Simulation summary

Sr4CaSi2Sb (I4/mcm), neutral Ca vacancy by r2SCAN with the RPA's correction → V_Ca formation energy (RPA-corrected) 0.99 eV